{"formula": "Mg2SiGeO6", "sg": "Cm", "xc": "LDA", "calculated electronic band gap [eV]": 0.69}
{"formula": "Ru2Co2CuAl5", "sg": "P4/mmm", "xc": "HSE06", "D(E) averaged from about 0.4 eV below to about 0.4 eV above EF [states/eV per atom]": 0.216}